First-principles data

compound	symmetry	system	method	remark	result
alpha-quartz SiO2	P3221	As on Si's site next to interstitial H, charge -1, spin 1/2, about C1 symmetry, nucleus: O with 1 Si at 1.58 Å and 1 As at 1.98 Å, 1.98 Å from the atom with the most spin	PBEsol on HSE06 geometries	this charge is never the stable one	isotropic hyperfine parameter a for ¹⁷O -55.7 MHz; anisotropic ¹⁷O hyperfine coupling constant b (A∥ = a + 2b) -7.89 MHz; ¹⁷O C_Q 3.41 MHz; integrated spin magnetization in the atom's Voronoi volume 0.059 electrons
amorphous InGaZnO4 (a-InGaZnO4)	-	O atom (bonded to 1 In and 2 Zn; to 1 In and 3 Zn without the defect; 1.77 Å from the defect) at an O vacancy holding two H (charge +2; as one H on metal and a hydroxyl; the missing O was bonded to 3 In and 1 Ga; nearest metals In at 2.1 Å, In at 2.2 Å, Ga at 2.3 Å, In at 2.4 Å and Ga at 3.4 Å)	DFT (r2SCAN)	such values missed their lab check; a learned potential made the glass	¹⁷O C_Q 3.89 MHz; EFG tensor asymmetry 0.37